Simulation summary

Compound, Symmetry, System, Theory, Remark, Result
Al2GeSe, #122, -2.4% biaxial strain parallel to (001), GGA-PBEsol, -, directionally averaged hole effective mass (harmonic mean) 0.440 m0; ΔE vs. the undeformed cell 8.276 meV atom⁻¹; mean in-plane stress (negative in compression) -2.333 GPa
YLuAl2O6, #123, -, GGA-PBEsol, -, directionally averaged hole effective mass (harmonic mean) 0.725 m0
Cs2SrSnGeSe4, #8, -, mBEEF, doubtful, directionally averaged hole effective mass (harmonic mean) 0.597 m0
LiTiRhGe, #216, in the unit cell of LiHfRhGe, r²SCAN, -, directionally averaged hole effective mass (harmonic mean) 0.856 m0; VRH shear modulus G 56.07 GPa; Young's modulus E in the Hill approximation 141.9 GPa; elastic constant C11 141.2 GPa; elastic constant C12 80.57 GPa
Ca3SO6, #148, -, TASK, doubtful, directionally averaged hole effective mass (harmonic mean) 2.644 m0
ZrSnS2Se2, #156, "+2.4% biaxial strain in (0001), no Poisson relaxation", rev-vdW-DF2, -, directionally averaged hole effective mass (harmonic mean) 0.649 m0; ΔE vs. the undeformed cell 11.59 meV atom⁻¹; mean in-plane stress (negative in compression) 3.115 GPa
CdNi2Br6, #162, -, HSE06, doubtful, directionally averaged hole effective mass (harmonic mean) 0.881 m0
LiNbWO6, P-421m, -, GGA-PBEsol, -, directionally averaged hole effective mass (harmonic mean) 2.506 m0; median ħω of optical transitions 5.478 eV
Hf2TiGeO8, #65, -, GGA-PBEsol, -, directionally averaged hole effective mass (harmonic mean) 1.808 m0; VRH shear modulus G 111.5 GPa; Young's modulus E in the Hill approximation 287.7 GPa; polycrystalline Poisson's ratio ν (Hill average) 0.291; longitudinal wave velocity of the polycrystalline aggregate 7.082 km/s
C2H4N2Te2, #14, -, rVV10, doubtful, directionally averaged hole effective mass (harmonic mean) 0.940 m0
AgCdSbS4, #82, in the unit cell of AgCdPS4, GGA-PBEsol, doubtful, directionally averaged hole effective mass (harmonic mean) 0.973 m0
ZrSO, #62, -, r2SCAN+D3(BJ), -, directionally averaged hole effective mass (harmonic mean) 0.803 m0; VRH shear modulus G 49.47 GPa; Young's modulus E in the Hill approximation 129.8 GPa; polycrystalline Poisson's ratio ν (Hill average) 0.312
CaK2Se2, P-3m1, -, GLLB-SC, doubtful, directionally averaged hole effective mass (harmonic mean) 3.267 m0
CaLu2ZrO6, R3, -, GAM, -, directionally averaged hole effective mass (harmonic mean) 2.436 m0
Ag3AsO3, #161, -, LDA, -, directionally averaged hole effective mass (harmonic mean) 1.051 m0
Y3In2N5, #71, -, GGA-PBEsol, doubtful, directionally averaged hole effective mass (harmonic mean) 0.473 m0
ordered In0.2Al0.8N, #44, -, LDA, doubtful, directionally averaged hole effective mass (harmonic mean) 1.082 m0
C11H24Cl6Ga2Te2, #2, -, MVS, -, directionally averaged hole effective mass (harmonic mean) 7.492 m0
CdBH5, #15, -, GGA-PBEsol, -, directionally averaged hole effective mass (harmonic mean) 0.835 m0
chlorine azide, #36, under 4 GPa, rev-vdW-DF2, doubtful, directionally averaged hole effective mass (harmonic mean) 4.984 m0
CsTlCu2Br4, #23, -, GGA-PBEsol, -, directionally averaged hole effective mass (harmonic mean) 2.371 m0
Rb2SCl4, I4/mmm, -, rSCAN, doubtful, directionally averaged hole effective mass (harmonic mean) 8.153 m0
barium fluorosilicate, #148, in the unit cell of SrSiF6, r²SCAN, doubtful, directionally averaged hole effective mass (harmonic mean) 3.197 m0
RbCN, #59, -, LDA, -, directionally averaged hole effective mass (harmonic mean) 2.830 m0; VRH shear modulus G 5.03 GPa; Young's modulus E in the Hill approximation 13.91 GPa; polycrystalline Poisson's ratio ν (Hill average) 0.382; longitudinal wave velocity of the polycrystalline aggregate 3.169 km/s